Simulation summary

crystal, space group, case, method, remark, result
zinc telluride (ZnTe), F-43m, "90° Shockley partials, b = 1/6⟨112⟩, line direction ⟨110⟩, slip plane (111), lowest-energy core found, periodic dislocation dipole, core separation 20 Å", r2SCAN, not checked against measurements, "min. ΔV_Voronoi/V_bulk, Zn core -5.9 %; maximum change in atomic Voronoi volume relative to bulk at the Zn core 9.7 %"
cadmium telluride (CdTe), F-43m, "90° Shockley partials, Burgers vector 1/6⟨112⟩, line along ⟨110⟩, glide plane (111), core structure: glide set, unreconstructed, dipole array with cores 22 Å apart", r2SCAN, not checked against measurements, "min. ΔV_Voronoi/V_bulk, Te core -3.2 %; maximum change in atomic Voronoi volume relative to bulk at the Te core 4.0 %"
gallium antimonide (GaSb), F-43m, "30° Shockley partials, Burgers vector 1/6⟨112⟩, line along ⟨110⟩, glide plane (111), core structure: Ga core: glide set, with its core atoms paired along the line; Sb core: glide set, unreconstructed, dipole array with cores 21 Å apart", r2SCAN, not checked against measurements, "min. ΔV_Voronoi/V_bulk, Sb core -2.6 %; maximum change in atomic Voronoi volume relative to bulk at the Sb core 15.4 %"
zinc selenide (ZnSe), F-43m, "undissociated 60° dislocation, b = 1/2⟨110⟩, line direction ⟨110⟩, slip plane (111), lowest-energy core found, periodic dislocation dipole, core separation 19 Å", r2SCAN, not checked against measurements, "min. ΔV_Voronoi/V_bulk, Se core -3.3 %; maximum change in atomic Voronoi volume relative to bulk at the Se core 9.3 %"